First-principles data

| crystal | space group | system | method | remark | IP [eV] | observed |
|---|---|---|---|---|---|---|
| ordered Sc<sub>0.75</sub>In<sub>0.25</sub>N | No. 59 | (010) face, 11.3 Å thick layer | LDA | - | 3.94 | - |
| ordered ZrSe<sub>0.5</sub>Te<sub>1.5</sub> | - | two-dimensional (2D) nanosheet | HSE12 | - | 5.22 | - |
| PbBi<sub>2</sub>S<sub>4</sub> (lead bismuth sulfide) | No. 166 | two-dimensional (2D) nanosheet, layer count 1 | LDA | - | 6.46 | - |
| intermetallic Ba<sub>2</sub>MgBi<sub>2</sub> | No. 36 | (110) face, 19.2 Å thick layer | GGA-PBEsol | - | 2.88 | - |
| CuSbSe | No. 62 | (010) face, 6.1 Å thick layer | TASK | - | 4.77 | - |
| RbKSe<sub>5</sub> (rubidium potassium selenide) | No. 8 | (010) face, 16.8 Å thick layer | GGA-PBEsol | - | 4.46 | - |
| CdS (cadmium sulfide) | No. 160 | (11-20) face, 6.2 Å thick layer | LDA | - | 6.11 | CdS (P63mc): ionisation energy = 7.21 eV |
| CsLiMgS<sub>2</sub> (cesium lithium magnesium sulfide) | No. 119 | (100) face, 4.2 Å thick layer | r²SCAN | - | 4.74 | - |
| Cu<sub>2</sub>SiSSe<sub>2</sub> | No. 36 | (100) face, 5.7 Å thick layer | HSE06 | - | 5.83 | - |
| ZnMoO4 | - | boron on the zinc site in a sheet, 1 in every 6 substituted | HSE06 | doubtful | 6.01 | - |
| RbMgMnCl<sub>6</sub> (rubidium magnesium manganese chloride) | No. 5 | (100) face, 9.8 Å thick layer | r²SCAN | - | 7.19 | - |
| ordered HfSe<sub>1.25</sub>Te<sub>0.75</sub> | No. 6 | two-dimensional (2D) nanosheet, 2-layer | N12-SX | doubtful: this k-mesh is coarse for a metal | 5.14 | - |
| BaLaCuS<sub>3</sub> (barium lanthanum copper sulfide) | No. 11 | (010) face, 4.1 Å thick layer | BEEF-vdW | - | 4.44 | - |
| RaGa2Br6 | - | sheet | HISS | - | 7.82 | - |
| Ga<sub>2</sub>Ge<sub>2</sub>O<sub>7</sub> | No. 14 | (010) face, 4.9 Å thick layer | r²SCAN | - | 7.98 | - |
| YScCTe | No. 186 | (11-20) face, 5.5 Å thick layer | GAM | - | 4.06 | - |
| PbHfO<sub>3</sub> (lead hafnium oxide) | No. 11 | (010) face, 6.9 Å thick layer | r²SCAN | - | 5.72 | - |
| Al2GaB3N6 | P31m | (10-10) surface, 12.8 Å film | LDA | - | 5.27 | - |
| PbSn<sub>4</sub>Se<sub>5</sub> (lead tin selenide) | No. 12 | (100) face, 6.1 Å thick layer | HSE06 | doubtful: the cells may differ in a second way, such as a distortion that only some of them made, so their differences needn't come from the stated change | 5.10 | - |
| ordered HfSe<sub>1.2</sub>Te<sub>0.8</sub> | No. 8 | two-dimensional (2D) nanosheet, layer count 1 | vdW-DF2 | - | 5.11 | - |
| monoclinic AlNbO<sub>4</sub> | No. 12 | (110) face, 10.7 Å thick layer | rVV10 | - | 7.14 | - |
| ordered CuIn<sub>0.5</sub>Al<sub>0.5</sub>Te<sub>2</sub> | No. 121 | (100) face, 12.2 Å thick layer | r²SCAN | - | 4.65 | - |
| InGaSe<sub>3</sub> (indium gallium selenide) | No. 12 | two-dimensional (2D) nanosheet, layer count 1 | r²SCAN | - | 6.48 | - |
| FrRb<sub>4</sub>H<sub>5</sub> (francium rubidium hydride) | No. 71 | (100) face, 4.2 Å thick layer | MVS | - | 3.46 | - |
| Pb2SnSTe2 | P-3m1 | (11-20) surface, 4.4 Å film | HSEsol | - | 4.94 | - |
| PbSbO<sub>2</sub>I | No. 11 | (110) face, 11.0 Å thick layer | HSEsol | - | 6.47 | - |
| SrSeO<sub>4</sub> | No. 63 | (001) face, 11.3 Å thick layer | TASK | - | 7.61 | - |
| α-Mg<sub>2</sub>C<sub>3</sub> | - | (001) face, 3.7 Å thick layer | HISS | - | 4.44 | - |
| CsCdAs (cesium cadmium arsenide) | - | slab cut parallel to the (100) plane, ca. 9 Å thick, in the ordered crystal's own setting, outermost As sites occupied by Bi | GGA-PBEsol | - | 2.76 | - |
| BiSb<sub>2</sub>GaSe<sub>6</sub> | - | two-dimensional (2D) nanosheet | LDA | - | 5.50 | - |
| Ga<sub>2</sub>AlNP<sub>2</sub> | No. 119 | (100) face, 7.3 Å thick layer | r²SCAN | - | 5.35 | - |
| RhSbSe<sub>4</sub> | No. 12 | two-dimensional (2D) nanosheet, 4-layer | N12 | - | 5.12 | - |